r2SCAN+SOC gives tetragonal CaRu2C2 (I4/mmm) a density of states within about 0.2 eV of the Fermi level of 0.359 states/eV per atom.
DFT (LDA) gives the (11-20) rhombohedral Ag2GaAl4 surface (R-3m) (6.0 Å thick) a density of states within about 0.2 eV of the Fermi level of 0.311 states/eV per atom.
DFT-PBEsol gives the (100) tetragonal Ca4Zn3In surface (I4/mmm) (10.4 Å thick) (remark: doubtful) a density of states within about 0.2 eV of the Fermi level of 0.610 states/eV per atom.
MVS predicts that the (010) orthorhombic Ca2PtAu surface (Amm2) (3.9 Å thick) (remark: doubtful) has a density of states within about 0.2 eV of the Fermi level of 0.502 states/eV per atom.
AM05 predicts that the (100) orthorhombic Sc2Pd2Ga surface (Immm) (6.4 Å thick) has a density of states within about 0.2 eV of the Fermi level of 0.827 states/eV per atom.
SOGGA gives tetragonal Sc5ZrAu4 (P4/mmm) a density of states within about 0.2 eV of the Fermi level of 0.918 states/eV per atom.
r2SCAN+SOC predicts that the (11-20) trigonal HfNbCN surface (P3m1) (4.7 Å thick) has a density of states within about 0.2 eV of the Fermi level of 0.691 states/eV per atom.
r2SCAN+SOC predicts that the (010) orthorhombic ZrPt4Pd surface (Cmcm) (11.9 Å thick) has a density of states within about 0.2 eV of the Fermi level of 0.727 states/eV per atom.